Simulation summary

r2SCAN meta-GGA gives orthorhombic La₂SnO₂Se₃ (space group Pnma) an energy above hull of 0.0 meV/atom, a cohesive energy of 5.34 eV/atom, a density of 6.15 g/cm³ and a formation energy with spin-orbit coupling of -2.293 eV/atom.